Formula	Symmetry	Case	Theory	Remark	a_iso(¹⁷O) [MHz]	¹⁷O anisotropic HFCC A_aniso (A∥ = A_iso + 2A_aniso) [MHz]	e²qQ/h for ¹⁷O [MHz]	net unpaired spin inside the atomic Voronoi polyhedron [electrons]
monoclinic hafnia	-	Y–Cu defect pair (Y_Hf–Cu_i), charge -1, spin 1/2, about C1 symmetry, nucleus: O with 1 Cu at 1.97 Å and 3 Hf at 2.12 to 2.16 Å, 1.97 Å from the atom with the most spin	PBEsol on HSE06 geometries	this charge is never the stable one	-25.7	-11.8	-2.04	0.074
alpha-Al2O3	R-3c	Ca on Al's site next to Zr on Al's site, charge -1, spin 1/2, about C3 symmetry, nucleus: O with 4 Al at 1.86 to 1.98 Å, 3.42 Å from the atom with the most spin, mean of 3 alike	PBEsol on HSE06 geometries	-	-7.79	-0.68	2.11	0.014